DFT results

crystal  case  functional  remark  domain-wall energy per unit length (negative when stripes are favoured) [meV/Å]  DW thickness via the steepest gradient between neighboring rows [angstrom]  ratio of the peak polar displacement between domain walls to that of the monodomain layer
an uncharged 180° domain wall in an SnS-type monolayer of SiS  started on a row with an upper metal, two walls per 10 cells  r2SCAN+rVV10  not checked against measurements; the wall may be at a saddle, and functionals differ widely  329.54  3.9  1.07